Computed values

r2SCAN meta-GGA gives Y3Cu4Sn4 (Immm) (structure optimized with r2SCAN, axes chosen so that c > b > a) an average carrier speed at the Fermi level of 6.78 ×10⁵ m/s.
r2SCAN meta-GGA gives TaNiB2 (Pnma) (r2SCAN structure, axes b < a < c) an average carrier speed at the Fermi level of 4.36 ×10⁵ m/s.
r2SCAN meta-GGA predicts that YTe2 (P4/nmm) (r²SCAN geometry) (remark: without dispersion, so weakly bound layers or chains may lie too far apart) has an average carrier speed at the Fermi level of 13.7 ×10⁵ m/s.
r2SCAN meta-GGA gives Ti3Pd5 (P4/mmm) (r²SCAN geometry) (remark: the lattice has imaginary phonons at 295 K in one or more functionals) an average carrier speed at the Fermi level of 4.08 ×10⁵ m/s.
HSE06 hybrid DFT predicts that Lu3Pd4 (R-3) (r²SCAN geometry) has an average carrier speed at the Fermi level of 5.90 ×10⁵ m/s.
LAK gives Lu2NiSn6 (Cmmm) (structure optimized with r2SCAN, axes chosen so that b > c > a) an average carrier speed at the Fermi level of 8.73 ×10⁵ m/s.
DFT (PBEsol) gives fluorite-type scandium dihydride (Fm-3m) (r²SCAN geometry) an average carrier speed at the Fermi level of 5.70 ×10⁵ m/s.
DFT (PBEsol) gives CrB4 (chromium tetraboride) (Immm) (structure optimized with r2SCAN, axes chosen so that c > b > a) (remark: the lattice has imaginary phonons at 295 K in one or more functionals) an average carrier speed at the Fermi level of 4.70 ×10⁵ m/s.
DFT (PBEsol) predicts that InTe (indium monotelluride) (Fm-3m) (r²SCAN geometry) (remark: without dispersion, so weakly bound layers or chains may lie too far apart) has an average carrier speed at the Fermi level of 10.8 ×10⁵ m/s.
r2SCAN + spin-orbit coupling predicts that CsGa7 (R-3m) (r²SCAN geometry) has an average carrier speed at the Fermi level of 6.38 ×10⁵ m/s.
LAK gives TaRuP (Pnma) (r2SCAN structure, axes b < a < c) an average carrier speed at the Fermi level of 3.57 ×10⁵ m/s.
HSE06 hybrid DFT predicts that Sc2AlSi2 (P4/mbm) (r2SCAN structure) has an average carrier speed at the Fermi level of 5.86 ×10⁵ m/s.
r2SCAN + spin-orbit coupling predicts that LaIr3B2 (P6/mmm) (r²SCAN geometry) has an average carrier speed at the Fermi level of 4.95 ×10⁵ m/s.
r2SCAN meta-GGA predicts that La5Cu4P4O4Cl2 (I4/mmm) (r²SCAN geometry) has an average carrier speed at the Fermi level of 4.69 ×10⁵ m/s.
DFT (PBEsol) predicts that LuNiGa4 (Cmcm) (r2SCAN structure, axes a < c < b) has an average carrier speed at the Fermi level of 7.26 ×10⁵ m/s.
LAK gives Sc2Ir5SiB2 (P4/mbm) (r2SCAN structure) an average carrier speed at the Fermi level of 4.92 ×10⁵ m/s.
r2SCAN meta-GGA predicts that MgAl2Si2 (P-3m1) (r²SCAN geometry) has an average carrier speed at the Fermi level of 4.69 ×10⁵ m/s.
LAK predicts that B2 MgRh (r²SCAN geometry) has an average carrier speed at the Fermi level of 8.22 ×10⁵ m/s.
r2SCAN + spin-orbit coupling gives CaAu2Si2 (I4/mmm) (r²SCAN geometry) an average carrier speed at the Fermi level of 9.56 ×10⁵ m/s.
r2SCAN meta-GGA predicts that B2 RuGa (r²SCAN geometry) has an average carrier speed at the Fermi level of 6.88 ×10⁵ m/s.
HSE06 hybrid DFT gives Ti2Ni-type Hf2Co (r²SCAN geometry) an average carrier speed at the Fermi level of 2.54 ×10⁵ m/s.
r2SCAN + spin-orbit coupling gives L12 NbIr3 (r²SCAN geometry) an average carrier speed at the Fermi level of 7.46 ×10⁵ m/s.
r2SCAN + spin-orbit coupling gives HfPtGa (P-62c) (r²SCAN geometry) an average carrier speed at the Fermi level of 2.65 ×10⁵ m/s.
DFT (PBEsol) predicts that orthorhombic copper germanium selenide (Imm2) (structure optimized with r2SCAN, axes chosen so that b > c > a) (remark: it has a gap, or nearly one, in some functional, so may be no metal) has an average carrier speed at the Fermi level of 3.38 ×10⁵ m/s.
HSE06 hybrid DFT gives RhBe (Pm-3m) (r2SCAN structure) an average carrier speed at the Fermi level of 11.3 ×10⁵ m/s.
LAK predicts that HfRe2 (P6_3/mmc) (r²SCAN geometry) has an average carrier speed at the Fermi level of 4.73 ×10⁵ m/s.
r2SCAN meta-GGA predicts that TaIr (Pmma) (relaxed using the r2SCAN functional, b the shortest axis and a the longest) has an average carrier speed at the Fermi level of 5.36 ×10⁵ m/s.
r2SCAN + spin-orbit coupling gives C15 RbBi2 (r²SCAN geometry) (remark: without dispersion, so weakly bound layers or chains may lie too far apart) an average carrier speed at the Fermi level of 8.79 ×10⁵ m/s.
HSE06 hybrid DFT gives Re2P (Pnma) (relaxed using the r2SCAN functional, b the shortest axis and c the longest) an average carrier speed at the Fermi level of 5.97 ×10⁵ m/s.
DFT (PBEsol) predicts that Cu2Al3 (P-3m1) (r²SCAN geometry) has an average carrier speed at the Fermi level of 10.2 ×10⁵ m/s.
r2SCAN meta-GGA predicts that WP2 (tungsten diphosphide) (Cmc2_1) (structure optimized with r2SCAN, axes chosen so that b > c > a) has an average carrier speed at the Fermi level of 4.75 ×10⁵ m/s.
LAK predicts that YRe4Si2 (P4_2/mnm) (r²SCAN geometry) has an average carrier speed at the Fermi level of 4.54 ×10⁵ m/s.